crystal, space group, system, theory, remark, result
Ag_i in a-SiN:H ([H] = 20 at.%), -, "charge state q = +2, electron chemical potential at midgap, average over the cells' most stable sites", DD-PBE0 on r²SCAN geometries, not checked against measurements; the glass is a bond-switching model; charge or spin leaves the guest in some cells; the glass settled further in some cells; the guest binds to a flaw of the glass in some cells, solution energy referenced to the isolated Ag atom 1.59 eV
"indium gallium oxide (amorphous, 1 In per 2 Ga)", -, "In atom (neighbours O at 2.13, 2.13, 2.13, 2.17, 2.34 and 2.51 Å; nearest metal Ga at 3.17 Å; 4.41 Å from the defect) at an O vacancy holding one H (charge 0; as H on metal; the missing O was bonded to 3 Ga; nearest metals Ga at 1.6 Å, Ga at 1.9 Å, Ga at 2.3 Å, In at 3.3 Å and In at 3.7 Å)", HSE06 on r²SCAN geometries, not checked against measurements; a learned potential made the glass; it may ionize in a larger cell; this method's Ga and In couplings were 30 to 70% too small in two measured radicals; the isotropic part lacks core polarization; this form is never the stable one in HSE06, isotropic hyperfine constant A_iso of ¹¹⁵In 209 MHz; ¹¹⁵In A-tensor principal value (smallest by absolute value) 206 MHz; ¹¹⁵In hyperfine interaction along the principal axis of second-strongest coupling 207 MHz; ¹¹⁵In hyperfine coupling tensor principal component (largest in magnitude) 215 MHz
Co, Fm-3m, "solute Sn on the (111) surface, unreconstructed stepped (332) slab, type-B close-packed step edge with a triangular microfacet, terraces 11.3 Å across, 7.3 Å of step per Sn impurity, with Sn on an outermost-layer Co site at the centre of the terrace taken as zero", PBEsol, not checked against measurements, "relative energy of the solute on a step-edge Co lattice site -0.39 eV; relative energy of the solute on a first-layer Co lattice site at the base of the step 1.45 eV; site energy of the solute adsorbed at the step, with a bulk reservoir for the extra cobalt atom -0.04 eV; E_site (solute adatom on the terrace, μ_Co = E_bulk per atom) 0.60 eV"
β-Ga2O3, C2/m, "Fe on Ga's site next to Li on Ga's site, charge -2, spin 5/2, on the Ga site with 6 O at a mean 2.00 Å and the Ga site with 6 O at a mean 2.00 Å, about C1 symmetry, nucleus: O with 2 Ga at 1.81 to 1.93 Å, 1 Fe at 2.01 Å and 1 Li at 2.28 Å, 2.01 Å from the atom with the most spin", r²SCAN on HSE06 geometries, -, e²qQ/h for ¹⁷O 4.21 MHz; Voronoi spin population of the atom 0.117 electrons
wurtzite AlN, -, "Al-site Au (Au_Al), spin magnetic moments of 2 and 1 μB in charge states 0 and -1, respectively", HISS, "such barriers missed their lab check, and real ones can be far lower", Marcus barrier for hole capture in charge state -1 1.33 eV
gaseous Si(allyl)Me3, -, name: (allyl)trimethylsilane, G0W0@ωB97X-D3(BJ)//ωB97X-D3(BJ), not checked against measurements, "IE of occupied level 14, numbered from the top with degenerate levels merged 21.7 eV; IE of occupied level 15, numbered from the top with degenerate levels merged 22.0 eV; IE of occupied level 16, numbered from the top with degenerate levels merged 23.0 eV; IE of occupied level 17, numbered from the top with degenerate levels merged 24.8 eV"
"hydroxylated α-cristobalite SiO2(101) (single silanols, 4.9 OH/nm²)", -, "gain peak (mostly the Si-O stretch of O bonded to Al and Si) in the infrared difference spectrum (after less before, reacting groups only, field normal to the surface, 20 cm-1 line width) of the step Al-O-H* + Hf(NMe2)4 → Al-O-Hf(NMe2)3* + HNMe2 (earlier: AlMe3 monomer binds at O-H and loses Me as CH4, then H2O replaces the grafted group's Me with OH, releasing CH4 (twice)), 1.6 nm² supercell", r²SCAN+rVV10, not checked against measurements; the product may have lower forms, IR intensity gained per cell (single-line equivalent at equal height) 84 km/mol
interstitially incorporated W in amorphous LaAlO3, -, "charge state q = +5, lowest-energy site per supercell, averaged over supercells", r2SCAN, a learned potential made the glass, net Bader charge of W 2.74 e; total magnetic moment 1 μ_B
InGaZnO4, P2/m, "complex of Zn-site Li and Zn-site Mg (Li_Zn–Mg_Zn), Ga and Zn ordered in rows, charge 0, spin 1/2, about C1 symmetry, nucleus: Ga with 5 O at 1.87 to 2.11 Å, 1.91 Å from the atom with the most spin", HSE06, the isotropic part lacks core polarization, Fermi contact term for ⁶⁹Ga -82.0 MHz; dipolar hyperfine coupling T(⁶⁹Ga) (A∥ = A_iso + 2T) -1.11 MHz
intermediate complex in the ligand exchange VOCl3 + AlH(CH3)2 → VH(O)Cl2 + Al(CH3)2Cl in the gas phase, -, "singlet state, off-pathway, with both old and new bonds present", r²SCAN-D4//ωB97X-D3(BJ), not checked against measurements, enthalpy relative to the separated reactants at 298 K -101.5 kJ mol⁻¹
hydroxylated (-111) face of monoclinic-phase ZrO2 bearing 4.5 bridging OH groups per square nanometer, -, "surface Zr atom (bonded to 6 O, and to O of the adsorbate; 1.3 Å below the adsorbate-free surface's top heavy atom) beside intact adsorbed MeSO3H, at a coverage of 0.75/nm²", PBEsol ΔSCF on r²SCAN+rVV10 geometries, "its lab check passed, but had no case like this; at best metastable, as a reacted form is lower; a bond of the surface opens; less sure for a transition metal in a compound", Zr 3d5/2 binding energy shift relative to the substrate peak 0.36 eV
bilayer of boron phosphide on MoSSe (Se-Mo-S from the bottom) in AbA Ba stacking, -, "stacking sequence read from the bottom up, capital letters denote anions, lattice-matched by strain", rev-vdW-DF2, not checked against measurements; sensitive to the choice of valence shells, spacing of the atomic planes bounding the van der Waals gap 3.419 Å
"monoclinic HfO2(001) after fluorination, with 7.6 F atoms/nm² in bridge sites", -, "Ge atom (bonded to 4 H) of intact adsorbed GeH4, at a coverage of 0.95/nm²", r²SCAN on r²SCAN+rVV10 geometries, "one of several forms of this termination; the surface is metastable, as it has a lower form", Bader charge on Ge in the ground state 1.31 e; Bader charge of Ge with the core hole (hole charge included) 1.36 e; extra electrons in the adsorbate's Bader volumes with the core hole relative to the ground state (overestimate of charge transfer) 0.11
Ge(110):H (1 H per top Ge), -, "etch step (*Ge)(*GeH)2Ge• + NF3(g) → (*Ge)(*GeH)2GeF + NF2(g) (the dangling bond taking F from NF3), 1.36 nm² supercell", rev-vdW-DF2//r²SCAN+rVV10, r2SCAN+rVV10 missed its lab check on barriers; semilocal DFT tends to lower or remove radicals' barriers, "activation energy Ea with respect to the adsorbed reactant state 0.05 eV; energy of the transition state with respect to the infinitely separated reactants -0.08 eV; backward barrier from the surface-bound products 2.12 eV; overall Ea (max. rise from any state to a later one, incl. desorption) 0.12 eV"
Cl-terminated Si(111) (initially one Cl per surface Si) with 2.6 Cl atoms per nm² replaced by F, -, "recoil ejection of SiF from the surface, center-of-mass impulse on SiF along the outward normal, with its Si atom 2.06 Å below the highest atom and 3 Si-Si bonds to the substrate, cell area 1.15 nm², T = 0 K", r²SCAN+rVV10 on r²SCAN geometries, the same calculation in r2SCAN missed its lab check on differences between elements' cohesive energies, rigid separation energy of neutral SiF from the surface (no atoms relaxed) 6.39 eV
amorphous InGaZnO_x (In/Ga/Zn molar ratio 2/3/1), -, "Ga atom (bonded to 4 O; 2.30 Å from the defect) at interstitial H (charge -1; as a hydroxyl; nearest metals Ga at 2.3 Å, In at 2.8 Å, In at 2.8 Å, In at 2.9 Å and Ga at 2.9 Å)", r2SCAN, "such values missed their lab check; a learned potential made the glass; metals trap two of the electrons, and in HSE06 such forms are almost never as stable as charge +1; includes a lasting rearrangement of the glass", gallium-71 quadrupolar coupling C_Q -14.7 MHz; asymmetry ηQ of the quadrupole coupling tensor 0.82
"indium gallium oxide (amorphous, 1 In per 5 Ga)", -, "Ga atom (bonded to 5 O; 3.41 Å from the defect) at interstitial H (charge -1; as a hydroxyl; nearest metals Ga at 2.4 Å, Ga at 2.7 Å, In at 2.7 Å, Ga at 2.8 Å and In at 3.2 Å)", r2SCAN, "such values missed their lab check; a learned potential made the glass; it may ionize in a larger cell; metals trap two of the electrons, and in HSE06 such forms are almost never as stable as charge +1", gallium-71 quadrupolar coupling C_Q 22.8 MHz; asymmetry ηQ of the quadrupole coupling tensor 0.46
"freestanding ZrO2 membrane with (111) faces and 6 cation layers, derived from the polar oIII polymorph (Pca2_1)", -, "c polar, 92 Å² 1×2 cell, 2 × (OH⁻ on the P+ surface, H⁺ on the P− surface), 2 Al replacing Zr in the outermost cation layer at P+, 1 oxygen vacancy per cell", r²SCAN on r²SCAN+rVV10 geometries, the same calculation in r2SCAN+rVV10 missed its lab check; includes a lasting rearrangement of the host, "E_seg (referenced to the film center, negative if favorable) -1.322 eV per Al"
alpha-Al2O3, R-3c, "complex of O-site N and interstitial Cu (N_O–Cu_i), charge +3, spin 3/2, about C1 symmetry, nucleus: N with 1 Cu at 1.93 Å and 4 Al at 1.96 to 2.27 Å, part of the defect and with the most spin", DD-PBE0 on HSE06 geometries, -, ¹⁴N isotropic hyperfine coupling constant 10.7 MHz; axial part b of the ¹⁴N hyperfine interaction (A∥ = a_iso + 2b) -9.59 MHz; Voronoi spin population of the atom 1.091 electrons
transition state of the gas-phase abstraction Ru(CH2CHCHCH2)(PhEt) + O → Ru(cyclo[C(CHCH3)CHCHCHCHCH])(CH2CHCHCH2) + OH, -, triplet path; PhEt: ethylbenzene, ωB97X-V, -, imaginary frequency ν‡ (absolute value) 2117 1/cm; r_Ru–O (extra reactant–reactant bond) 1.88 Å; Mayer bond order (MBO) of the additional Ru–O bond linking the reactants 0.93; Hirshfeld partial charge summed over the first reactant's atoms 0.38 e; α minus β electron population on the first reactant's atoms 1.56
zincblende ZnSe, -, "complex of Zn-site In and a vacant Se site (In_Zn–Va_Se), charge +1, atom: Se with 3 Zn at 2.43 to 2.47 Å and 1 In at 2.84 Å, 2.8 Å from the defect", HSE06 ΔSCF on r²SCAN geometries, "such values missed their lab check, which had only other elements", Se 3d core-level binding energy shift from the defect-free crystal 0.05 eV
Me-amd adsorbed on Si-terminated NiSi2(111) precovered with 5.2 Cl per nm², -, "1.15 nm² cell, Me-amd: N,N'-dimethylacetamidinate", rev-vdW-DF2, this method missed its lab check on clean surfaces, "formation energy referenced to gas-phase CH4, NH3 and H2 2.60 eV; change in adsorption energy relative to the clean surface (positive = weaker binding) -0.45 eV"
the reaction Ta(CH3O)4(NH2)* → Ta(CH3OH)(CH3O)3(NH)* on N-terminated ε-TaN(10-11), -, -, harmonic transition-state theory on r²SCAN+rVV10//rev-vdW-DF2, the same calculation in rev-vdW-DF2 missed its lab check on barriers, log₁₀ of the backward rate constant kb (s⁻¹) at 300 °C 6.6
one Zn atom on a substrate-free 1H-MoTe2 single layer with an isolated Te vacancy in the upper atomic plane of Te, -, landing site for approach from below, r²SCAN+rVV10, -, net Bader charge of Zn 0.04 e; Hirshfeld moment on Zn 0.00 μ_B; total magnetic moment 0.0 μ_B; shortest Zn-Te distance 3.45 Å
gas-phase reaction HfCl(OMe)3 → Hf(OMe)3 + Cl, -, -, a collision-limit estimate on CCSD(T)//PBE0-D3(BJ), not checked against measurements, log10 of an upper bound on the high-pressure rate constant in s⁻¹ at 200 °C -39.2; log10 of an upper bound on the high-pressure rate constant in s⁻¹ at 300 °C -29.2; log10 of an upper bound on the high-pressure rate constant in s⁻¹ at 400 °C -22.2
Dy2O3, Ia-3, "Zn on Dy's site, on the 8a site with 6 O neighbours at a mean 2.28 Å", r2SCAN, this charge state isn't settled, "nearest-neighbour Zn–O distance, charge state +1 2.15 Å; off-center displacement of Zn (charge state +1) 0.00 Å"
rutile SnO2, -, "O-site S (S_O), charge +1, spin 1/2, about C2v symmetry, nucleus: S with 3 Sn at 2.36 to 2.40 Å, part of the defect and with the most spin", r²SCAN on HSE06 geometries, this charge is never the stable one, quadrupole coupling constant (QCC) eQV_zz/h for sulfur-33 -25.9 MHz; Voronoi spin population of the atom 0.693 electrons
Nb2N, P-31m, Rh on Nb's site, RPBE on r²SCAN geometries, not checked against measurements, heat of solution of rhodium (references: bulk Rh and bulk Nb) 2.01 eV
gaseous SiMe3(OPh), -, name: trimethyl(phenoxy)silane, binary-encounter-Bethe (BEB) theory on G0W0 levels//ωB97X-D3(BJ), not checked against measurements, total electron-impact ionization cross section at 70 eV 28.3 Å²; total electron-impact ionization cross section at 100 eV 27.5 Å²; total electron-impact ionization cross section at 200 eV 21.6 Å²; total electron-impact ionization cross section at 500 eV 12.6 Å²; total electron-impact ionization cross section at 1000 eV 7.63 Å²
clean Cu(111), -, "C atom (bonded to 3 H and N; one of 6 alike) of intact adsorbed P(NMe2)3, at a coverage of 1.14/nm²", r²SCAN+rVV10, -, shortest C-H bond distance 1.09 Å; length of the longest carbon–hydrogen bond 1.11 Å; d(C–N) 1.45 Å; height above the topmost non-hydrogen atom of the adsorbate-free surface 2.9 Å
Au, Fm-3m, "C trapped at a vacancy, vacancy creation plus C insertion beside 5 Au, CH4 dissociating to supply C and give off H2", RPBE on rescaled r²SCAN geometries, not checked against measurements, dissolution energy neglecting zero-point vibrations 5.62 eV; energy of solution corrected for zero-point vibrations using r2SCAN frequencies 5.06 eV
diffusion of subsurface H toward the Al/Rh-terminated RhAl(110) surface, -, "8 H adatoms per cell (10.6 per nm²), the least tightly bound one going from its lowest-energy absorbed state 2.15–4.3 Å deep to the lowest-energy one up to 2.15 Å deep, the rest staying on the surface", rev-vdW-DF2, "not checked against measurements; not the effective barrier, as the route passes a lower minimum that would trap the atom", ETS − EIS without zero-point energy 0.20 eV